DFT results

Fe8Si [C2/m] was studied in r2SCAN, where its bulk modulus equals 183 GPa.
Re3Os13 [Amm2] was studied in r2SCAN, where its bulk modulus equals 411 GPa.
B19 WIr was studied in PBEsol, where its bulk modulus equals 364 GPa.
Within r2SCAN, ordered Mg0.2Zn0.8Se [P3m1] is found to have a bulk modulus of 61 GPa.
BaFe2O4 [Cmc2_1] was studied in r2SCAN+U, where its bulk modulus equals 73 GPa.
Within r2SCAN, CuZn2AlS4 [I-42m] is found to have a bulk modulus of 83 GPa.
Sc3SnN [Pm-3m] was studied in r2SCAN, where its bulk modulus equals 116 GPa.
Ti5Sn3 [P6_3/mcm] was studied in r2SCAN+rVV10, where its bulk modulus equals 118 GPa.